DFT results

| compound | theory | remark | result |
|---|---|---|---|
| Ga2AsP (100) [zincblende (110)] covered by SrTa2O6 (100) | r2SCAN+rVV10 | - | work of separation W_sep 1.06 J/m^2; shortest nearest-neighbour distance across the interface 2.02 Å; interfacial dipole energy -1.92 eV |
| Mn3Ga (112) covered by Cd (0001) | r2SCAN+rVV10 | - | work of separation W_sep 1.71 J/m^2; shortest nearest-neighbour distance across the interface 2.70 Å; interfacial contact potential -0.65 eV |
| Pm-3m SrTiO3(100) on I-42m Cu2CdSnS4(001) | r2SCAN+rVV10 | - | work of separation W_sep 0.88 J/m^2; shortest nearest-neighbour distance across the interface 1.93 Å; interfacial dipole energy 0.09 eV |
| Ti2AlN (0001) covered by Cu3Sn (100) | r2SCAN+rVV10 | - | work of separation W_sep 3.84 J/m^2; shortest nearest-neighbour distance across the interface 2.51 Å; interfacial contact potential -0.14 eV |
| SnO (001) covered by Cu2ZnGeS4 (001) | r2SCAN+rVV10 | - | work of separation W_sep 0.63 J/m^2; shortest nearest-neighbour distance across the interface 2.67 Å; interfacial dipole energy 0.73 eV |
| Al2TiO5 (010) covered by Ir (111) | r2SCAN+rVV10 | this method failed a lab check: work of separation | work of separation W_sep 1.21 J/m^2 |
| AgInS2 (110) covered by CuBr (110) | r2SCAN+rVV10 | - | ideal work of separation 0.75 J/m^2; smallest atom-to-atom distance between the two slabs 2.18 Å; dipole at the interface -0.08 eV |
| Cd (0001)/Si-terminated X1 oxyorthosilicate-type La2SiO5 (010) | r2SCAN+rVV10 | this method failed a lab check: a work of adhesion's change between two substrates | work of separation W_sep 0.52 J/m^2; work of adhesion (lesser of the work of separation and twice the metal surface energy) 0.52 J/m^2; contact angle (CA) 83 deg |
| GaO2H (100) covered by triclinic HfZrO4 (110) [baddeleyite (110)] | r2SCAN+rVV10 | - | work of separation W_sep 1.23 J/m^2; shortest nearest-neighbour distance across the interface 0.98 Å; interfacial dipole energy -0.87 eV |
| TiN(001) on TiSi2(001) (C54 structure) | r2SCAN+rVV10 | - | work of separation W_sep 2.14 J/m^2; work of adhesion (lesser of the work of separation and twice the metal surface energy) 2.14 J/m^2; metal–substrate distance 2.30 Å |
| WSe2 (0001) covered by Cu (111) | r2SCAN+rVV10 | this method failed a lab check: work of separation | work of separation W_sep 0.80 J/m^2 |
| BaWO4 (001) covered by CuAu3 (100) | r2SCAN+rVV10 | this method failed a lab check: work of separation | work of separation W_sep 0.82 J/m^2 |
| Sb2S3 (100) covered by SrHg (110) | r2SCAN+rVV10 | this method failed a lab check: work of separation | work of separation W_sep 1.57 J/m^2 |
| Fm-3m NdSe(100) on I-42d AgAlSe2(101) | r2SCAN+rVV10 | this method failed a lab check: work of separation | work of separation W_sep 1.02 J/m^2 |
| InTaO4 (010) covered by FeNi3 (100) | r2SCAN+rVV10 | this method failed a lab check: work of separation | work of separation W_sep 2.02 J/m^2 |
| Co (0001)/trigonal boria-type B2O3 (01−11) | r2SCAN+rVV10 | this method failed a lab check: a work of adhesion's change between two substrates | work of separation W_sep 0.61 J/m^2; work of adhesion (lesser of the work of separation and twice the metal surface energy) 0.61 J/m^2; contact angle (CA) 140 deg |
| P63/mmc BaNiO3(11-20) on Fm-3m NaH(100) | r2SCAN+rVV10 | - | work of separation W_sep 0.70 J/m^2; shortest nearest-neighbour distance across the interface 2.32 Å; interfacial dipole energy 0.45 eV |
| Ba2SnO4 (001) covered by SnO (001) | r2SCAN+rVV10 | - | work of separation W_sep 0.28 J/m^2; shortest nearest-neighbour distance across the interface 3.64 Å; interfacial dipole energy 0.42 eV |
| InAs (110) covered by MgAg (100) | r2SCAN+rVV10 | this method failed a lab check: work of separation | work of separation W_sep 1.16 J/m^2 |
| NiSi2 (110) covered by NbO (100) | r2SCAN+rVV10 | - | work of separation W_sep 3.22 J/m^2; shortest nearest-neighbour distance across the interface 2.49 Å; interfacial contact potential -1.74 eV |
| SrTa2O6 (001) covered by GaSb (110) | r2SCAN+rVV10 | - | work of separation W_sep 0.38 J/m^2; shortest nearest-neighbour distance across the interface 1.95 Å; interfacial dipole energy 1.19 eV |
| ScTe (10-10) covered by TaB2 (10-11) | r2SCAN+rVV10 | - | work of separation W_sep 1.11 J/m^2; shortest nearest-neighbour distance across the interface 2.32 Å; interfacial contact potential 0.90 eV |
| Ta2O5 (100) covered by MgNb2O6 (100) | r2SCAN+rVV10 | - | work of separation W_sep 1.64 J/m^2; shortest nearest-neighbour distance across the interface 2.04 Å; interfacial dipole energy -2.21 eV |
| Fm-3m TiN(100) on I-4 ZnAl2Se4(100) | r2SCAN+rVV10 | this method failed a lab check: work of separation | work of separation W_sep 0.34 J/m^2 |